ordered Ba₀.₅Ca₀.₅TiO₃ (#99) (+3% biaxial strain in (001), no Poisson relaxation) was studied in HSEsol, where its calculated energy gap equals 3.07 eV.
zinc-blende GaN (F-43m) (+2.25% uniaxial strain along [001], other dimensions held) was studied in GW (G₀W₀@PBE), where its calculated energy gap equals 2.18 eV. In experiments on unstrained GaN (cubic, F-43m), the band gap is 3.23 eV (300 K).